crystal  space group  theory  result
monoclinic SrAg11Zn  C2/m  DFT (r2SCAN)  4d orbital population per Ag atom (occupied states) 9.9; occupied Ag 4d band centre relative to E_F -4.84 eV; 3d orbital population per Zn atom (occupied states) 10; occupied Zn 3d band centre relative to E_F -7.64 eV
tetragonal Cs3Pb2I5Cl2  I4/mmm  r2SCAN+rVV10  5p orbital population per Cs atom (occupied states) 6.0; DOS-weighted average of E − E_VBM over occupied Cs 5p states -8.13 eV; 6s orbital population per Pb atom (occupied states) 2.0; DOS-weighted average of E − E_VBM over occupied Pb 6s states -7.02 eV; 6p orbital population per Pb atom (occupied states) 1.6; 5p orbital population per I atom (occupied states) 5.5
tetragonal Ca2Ni3IrSn4  P-4m2  DFT (r2SCAN)  3d orbital population per Ni atom (occupied states) 9.0; occupied Ni 3d band centre relative to E_F -1.79 eV; 5d orbital population per Ir atom (occupied states) 8.3; occupied Ir 5d band centre relative to E_F -2.67 eV; 5s orbital population per Sn atom (occupied states) 1.5; occupied Sn 5s band centre relative to E_F -7.82 eV
rhombohedral KTlSr2Br6  R3  r2SCAN+rVV10  3p orbital population per K atom (occupied states) 6.0; DOS-weighted average of E − E_VBM over occupied K 3p states -12.08 eV; 6s orbital population per Tl atom (occupied states) 2.0; DOS-weighted average of E − E_VBM over occupied Tl 6s states -3.12 eV; 6p orbital population per Tl atom (occupied states) 0.8; 4p orbital population per Br atom (occupied states) 5.7
hexagonal La2PtIn3  P63/mmc  DFT (r2SCAN)  5d orbital population per La atom (occupied states) 2.2; occupied La 5d band centre relative to E_F -1.95 eV; 4f orbital population per La atom (occupied states) 0.2; occupied La 4f band centre relative to E_F -1.28 eV; 5d orbital population per Pt atom (occupied states) 9.0; occupied Pt 5d band centre relative to E_F -3.08 eV
orthorhombic BaYAuSi3  Fmmm  DFT (r2SCAN)  3p orbital population per Si atom (occupied states) 3.2; occupied Si 3p band centre relative to E_F -3.56 eV
C2H5LiS  P21/c  r2SCAN+rVV10  2p orbital population per C atom (occupied states) 3.6; DOS-weighted average of E − E_VBM over occupied C 2p states -4.58 eV; 1s orbital population per H atom (occupied states) 0.6; DOS-weighted average of E − E_VBM over occupied H 1s states -5.73 eV; 3p orbital population per S atom (occupied states) 4.2; DOS-weighted average of E − E_VBM over occupied S 3p states -3.21 eV
tetragonal YNiRhGa2  I-4m2  DFT (r2SCAN)  4d orbital population per Y atom (occupied states) 1.9; occupied Y 4d band centre relative to E_F -2.57 eV; 3d orbital population per Ni atom (occupied states) 8.8; occupied Ni 3d band centre relative to E_F -1.93 eV; 4d orbital population per Rh atom (occupied states) 8.4; occupied Rh 4d band centre relative to E_F -2.74 eV
monoclinic NaCoMnSe3  P21/m  DFT (r2SCAN)  3d orbital population per Co atom (occupied states) 7.5; DOS-weighted average of E − E_VBM over occupied Co 3d states -2.69 eV; 3d orbital population per Mn atom (occupied states) 5.3; DOS-weighted average of E − E_VBM over occupied Mn 3d states -3.45 eV; 4p orbital population per Se atom (occupied states) 4.9; DOS-weighted average of E − E_VBM over occupied Se 4p states -3.11 eV
tetragonal BaCoGa  P4/nmm  r2SCAN+rVV10  4p orbital population per Ga atom (occupied states) 2.8; DOS-weighted average of E − E_VBM over occupied Ga 4p states -2.02 eV
trigonal Hf4Ge2CN  P-3m1  DFT (r2SCAN)  5d orbital population per Hf atom (occupied states) 2.9; occupied Hf 5d band centre relative to E_F -3.37 eV; 4s orbital population per Ge atom (occupied states) 1.4; occupied Ge 4s band centre relative to E_F -9.01 eV; 4p orbital population per Ge atom (occupied states) 2.8; occupied Ge 4p band centre relative to E_F -3.25 eV
monoclinic La4Pd2Sn5  C2/m  DFT (r2SCAN)  5s orbital population per Sn atom (occupied states) 1.4; occupied Sn 5s band centre relative to E_F -7.32 eV; 5p orbital population per Sn atom (occupied states) 2.7; occupied Sn 5p band centre relative to E_F -2.22 eV